Calculations on the monoclinic CaSn(PO4)2 (001) surface (space group #12) with r²SCAN yield a specific surface energy of 0.87 J/m2. With r²SCAN, we obtain for monoclinic scandium hafnium titanium nitride ScHf6TiN10 (space group #8) a compression modulus of 249 GPa. Calculations on ZrPd2 (space group I4/mmm) with r²SCAN yield a compression modulus of 161 GPa. With r²SCAN, we obtain for the (101) surface of FeCo4Al (space group C2/m) a specific surface energy of 2.38 J/m2. Calculations on a neutral N vacancy in CaZrN2 (space group R-3m) with r2SCAN with the RPA's correction yield a N vacancy formation energy with RPA correction of 3.17 eV. With r2SCAN+rVV10, we obtain for tetragonal chalcocite (Cu2S) a G of 33 GPa and a Young's modulus of elasticity of 90 GPa. Calculations on monoclinic CsAsS3 (space group #12) with r2SCAN+rVV10 yield a Wulff-averaged surface energy of 0.17 J/m2, a dominant facet family's share of the equilibrium crystal shape (ECS) area of 38 %, an ECS flatness of 1.23, an elongation of the equilibrium morphology of 1.06 and an E_f of a 5 nm nanoparticle of -0.617 eV atom⁻¹. With r²SCAN, we obtain for Hf2N (space group R-3m) a G of 64 GPa and a Young's modulus of elasticity of 172 GPa. With r2SCAN+rVV10, we obtain for monoclinic rubidium strontium tantalum oxide Rb3Sr2TaO6 (space group #12) a compression modulus of 77 GPa. With r²SCAN, we obtain for orthorhombic thallium molybdenum oxide Tl2MoO6 (space group #41) a formation energy of -1.33 eV atom⁻¹. With r²SCAN, we obtain for ScSbO3 (space group Pnma) a formation energy of -2.48 eV atom⁻¹. With r2SCAN+rVV10, we obtain for the (211) surface of LiAlTe2 (space group I-42d) a specific surface energy of 0.58 J/m2. Calculations on Hf3Ti2N6 (space group R-3m) with GGA-PBEsol yield a magnetic moment of 0.00 μB/atom. Calculations on orthorhombic K2In(HF2)S2 (space group #20) with HSE yield a calculated E_g of 3.08 eV. Calculations on orthorhombic Cd2ZnGaSbTe3 (space group #31) (start: r²SCAN) with G₀W₀@r2SCAN yield a minimum direct G0W0 band gap (r2SCAN starting point) of 1.45 eV and an energy difference between the lowest direct and fundamental quasiparticle gaps (G₀W₀, r²SCAN starting point) of 0.00 eV. With r2SCAN+D4, we obtain for the (011) surface of C32H34BO4N (space group P1) a specific surface energy of 0.08 J/m2.